Calculated properties

r²SCAN+U gives Cs2VCl5 (cesium vanadium chloride) (No. 123) a volume per atom of 33.9 A^3/atom.
r²SCAN+rVV10 gives Sr4SiI4 (No. 12) a volume per atom of 40.8 A^3/atom.